Simulation summary

C₃Nb₂V₃W (space group R3, no. 146) was studied in r2SCAN, where its mean atomic volume equals 12 A^3/atom. PbS₄Sn₃ (space group Pm3̄m, no. 221) was studied in r2SCAN, where its mean atomic volume equals 25 A^3/atom.